According to r2SCAN-D4//ωB97X-D3(BJ), gaseous ZrF4(NMe3) (name: tetrafluoro(trimethylamine)zirconium) (remark: not checked against measurements; the ion is at best metastable) has an anion vertical detachment energy of 0.84 eV.

At the CCSD(T)//ωB97X-D3(BJ) level, gaseous BH3(thf) (name: trihydrido(tetrahydrofuran)boron) (remark: not checked against measurements; the ion is at best metastable) shows an anion vertical detachment energy (the anion is in loosely held pieces) of 0.28 eV.